First-principles data

Q: What does PBEsol give for a MgPb$_2$S$_2$Se(11$\bar{2}$0) slab (#156) (4.1 Å slab)?
A: The conduction band minimum below the vacuum level is 2.89 eV.

Q: What does PBEsol give for a Ca$_2$PF(010) slab (#59) (8.5 Å slab)?
A: The conduction band minimum below the vacuum level is 1.78 eV.

Task: estimate the r2SCAN result for the (110) surface of Sc2AsSb (P4/mmm) (11.2 Å film).
Answer: conduction band minimum below the vacuum level 4.39 eV

Task: estimate the PBEsol result for the (001) surface of Sr2NbN3 (C2/c) (18.7 Å film).
Answer: conduction band minimum below the vacuum level 2.16 eV

Task: estimate the PBEsol result for the (100) facet of indium gallium phosphide In$_4$GaP$_5$ (#82) (9.1 Å slab).
Answer: conduction band minimum below the vacuum level 3.80 eV

Q: What does PBEsol give for the (11-20) surface of SrBeSbH (P3m1) (8.4 Å film)?
A: The conduction band minimum below the vacuum level is 3.29 eV.

Q: What does HSEsol give for a sheet of As5P (Aem2) (1 layer) (remark: doubtful)?
A: The conduction band minimum below the vacuum level is 3.64 eV.

Task: estimate the rSCAN result for a hexagonal lanthanum oxide(10$\bar{1}$1) slab (#164) (11.8 Å slab).
Answer: conduction band minimum below the vacuum level 0.95 eV
When La2O3 (P-3m1) is measured, the electron affinity is 1.9 eV.

Task: estimate the PBEsol result for a K$_3$NbSe$_2$Te$_2$(110) slab (#42) (8.1 Å slab).
Answer: conduction band minimum below the vacuum level 3.66 eV

Task: estimate the WC result for a (001)-oriented film of AgBS$_2$ (film thickness ~9 Å, plane indexed on the ordered lattice).
Answer: conduction band minimum below the vacuum level 4.24 eV

Q: What does optPBE-vdW give for an In$_2$Al$_2$AsSb$_3$(010) slab (#1) (6.6 Å slab)?
A: The conduction band minimum below the vacuum level is 4.74 eV.

Task: estimate the r²SCAN+rVV10 result for the (110) facet of strontium lead telluride Sr$_3$PbTe$_4$ (#123) (6.6 Å slab).
Answer: conduction band minimum below the vacuum level 2.69 eV